Calculated properties

Formula  Symmetry  Theory  Result
Cu₃Ta₇O₁₉ (copper tantalum oxide)  P6₃/m  DFT (r2SCAN)  dE_g/dP 11.6 meV/GPa; calculated volume deformation potential of the band gap aV -2.49 eV; calculated change in the smallest direct energy gap per unit volumetric strain -2.86 eV; bulk modulus −V(∂P/∂V) 215 GPa
TiMn₂Ga₄ intermetallic  I4/mmm  DFT (r2SCAN)  μ_Ti -0.57 Bohr magnetons; μ_Mn 3.06 Bohr magnetons; μ_Ga -0.06 Bohr magnetons